Calculated properties

According to hybrid DFT (HSE06), a (110) slab of MgHgZn2S4 (space group I-42m, #121) (terminated by Zn2S2 over MgHgS2, from the bulk band edges) has an electron affinity (EA) of 4.16 eV.